{"compound": "O4 Sn3", "space_group": "No. 14", "system": "vanadium atom occupying a Sn lattice site", "method": "r2SCAN+rVV10, against HSE06's band edges", "defect donor level below the conduction band edge [eV]": 1.94, "acceptor transition level relative to the valence band maximum [eV]": 1.55, "min(ET − EV, EC − ET) for the deepest defect level [eV]": 0.94}
{"compound": "O6 Si2 Zr1", "space_group": "No. 15", "system": "point defect Na_{i}", "method": "r2SCAN, against HSE06's band edges", "defect donor level below the conduction band edge [eV]": 1.63, "min(ET − EV, EC − ET) for the deepest defect level [eV]": 1.63}